According to transition-state theory on r²SCAN+rVV10, the reaction H2O → OH* + H* (dissociative adsorption) on adsorbate-free Pd(111) (1.05 nm² surface cell) (remark: this method missed its lab check on barriers; r2SCAN+rVV10's magnetism here may be an artefact) has a log10 of the rate constant of crossing the barrier in s⁻¹ (from the adsorbed state, 300 °C) of 3.0 and a log10 of the rate constant of crossing the barrier in s⁻¹ (from the adsorbed state, 400 °C) of 4.3.

At the transition-state theory on RPBE//r²SCAN+rVV10 level, the reaction O-Co(iPr-amd)* + HCOOH → O-Co(O2CH)* + HiPr-amd (co-reactant's ligand exchange; following O-H* + Co(iPr-amd)2 → O-Co(iPr-amd)* + HiPr-amd; the grafted Co is bonded to one O and one OH of the surface; iPr-amd = N,N'-diisopropylacetamidinato) on SiO<sub>2</sub>(101) surface (α-cristobalite) bearing 4.9 OH/nm² as single silanols (1.63 nm² surface cell) (remark: r2SCAN+rVV10 missed its lab check on barriers; a lower path may exist; the reference surface isn't in its lowest form; the reference surface relaxed to a lower form) shows a log10 of the rate constant of crossing the barrier in s⁻¹ (from the adsorbed state, 100 °C) of 11.0, a log10 of the rate constant of crossing the barrier in s⁻¹ (from the adsorbed state, 200 °C) of 11.5, a log10 of the rate constant of crossing the barrier in s⁻¹ (from the adsorbed state, 300 °C) of 11.8 and a log10 of the rate constant of crossing the barrier in s⁻¹ (from the adsorbed state, 400 °C) of 12.0.